Computed values

Pb2ZnReO6 in I4/m by WC => density of states within about 0.4 eV of the Fermi level 0.427 states/eV per atom, spin polarisation near the Fermi level 17.27 %, largest spin moment on one atom 0.311 μB
ordered In0.625Al0.375Sb in Amm2, point defect Sn_Sb (site 4 of 6), 1/16 substitution by HSE06 => calculated widest gap near the Fermi level 0.661 eV, calculated gap between filled and empty levels 0.000 eV
V5Mn6Si in Cmmm by PBEsol => density of states within about 0.4 eV of the Fermi level 0.613 states/eV per atom, spin polarisation near the Fermi level -11.40 %, shear modulus (Hill average) 127.0 GPa, Young's modulus (Hill average) 327.6 GPa, largest spin moment on one atom 0.212 μB, Poisson's ratio (Hill average) 0.290
ZnTeMoO6 in P21212, 2D sheet, 2 ML by sX-LDA => electron affinity 5.0 eV
Ti4SnBiN2 in P-6m2, point defect Sb_Bi, 1/4 substitution by PBEsol => substitution energy -0.7 eV
Hf3ZrS2Se6 in Pm by LDA => hole mass (harmonic mean over directions) 0.248 m_e
SrCaPtAu in F-43m, (110) surface, 5.1 Å thick by LDA (remark: doubtful) => work function 2.7 eV
MnPt7 in I4/mmm by r2SCAN => lattice constant a 5.553 Å, lattice constant c 7.871 Å
PbAt2 in R-3m, 2D sheet, 2 ML by rev-vdW-DF2 => hole mass (harmonic mean over directions) 1.010 m_e
BaNiZnGe2 in F222 by PBEsol => lattice constant a 6.062 Å, lattice constant b 6.060 Å, lattice constant c 10.68 Å, density 6.887 g/cm³, mean distance to the nearest neighbour 2.654 Å, mean distance from Ba to its 16 nearest neighbours 3.384 Å
La6PAs5 in C2/m, (010) surface, 19.4 Å film by GAM (remark: doubtful: it includes the strain energy of another functional's geometry) => surface energy 0.9 J/m²
SrRuSi2, (010) surface slab, thickness ≈ 8 Å, indices referred to the ordered cell, Co substituted for the outermost Ru by PBEsol => mean distance to the nearest neighbour 2.479 Å, height between the outermost atoms 6.582 Å, distance from a replaced site to the nearest atom of the rest of the film 2.196 Å